When gaseous In(tBu)2 (name: bis(tert-butyl)indium) is calculated with PBE0-D3(BJ)//ωB97X-D3(BJ) (remark: not checked against measurements), the vertical ionization energy is 6.19 eV, the AIE is 5.46 eV, the vertical EA is 0.90 eV, the adiabatic electron affinity is 1.33 eV and the vertical electron detachment energy of the anion is 1.52 eV.